DFT results

Crystal & Space group & Case & Method & Remark & Result \\
\hline
Cr1 Rh2 & - & slab cut parallel to the (001) plane, thickness of about 11 Å, with substitution of the outermost Cr by Mo & r²SCAN & - & electronic density of states near the Fermi level (within about 0.2 eV) 0.900 states/eV per atom \\
In3 Ni2 & P-3m1 & iridium incorporated on the indium sublattice (6-fold site), 1 out of 18 & r²SCAN & doubtful & ΔE_sub 1.51 eV \\
ordered Mg₀.₂Cd₀.₈S₀.₆Se₀.₄ & Cm & - & evGW@r2SCAN & - & calculated largest E_g near the Fermi energy 2.368 eV; calculated ε(lowest unoccupied) − ε(highest occupied) 2.368 eV \\
Cu1 S2 Se3 Y6 & C2/m & - & r²SCAN & - & lattice constant a 6.950 Å; length of lattice vector b 12.02 Å; unit cell dimension c 7.011 Å; D_calc 5.396 g/cm^3; average nearest-neighbor distance 2.788 Å; angle β between the conventional lattice vectors a and c 109.3 degrees \\